compound; symmetry; method; result
BiSc6S4; Cmcm; r²SCAN; B0 91 GPa
Ir3Cu2; R-3m; r²SCAN; "occupation n_5d per Ir atom 7.9; occupied Ir 5d band center relative to the Fermi level -3.64 eV; occupation n_3d per Cu atom 9.7; occupied Cu 3d band center relative to the Fermi level -2.88 eV"
orthorhombic RaVOF4; Fdd2, No. 43; r2SCAN+U; mean atomic volume 15 A^3/atom
Cu2SnV3(PO4)6; P1; r2SCAN+U; "occupation n_3d per Cu atom 9.5; mean energy of the filled copper 3d states measured from the valence band edge -1.51 eV; occupation n_5s per Sn atom 0.6; mean energy of the filled tin 5s states measured from the valence band edge -10.33 eV; occupation n_5p per Sn atom 0.9; mean energy of the filled tin 5p states measured from the valence band edge -7.77 eV"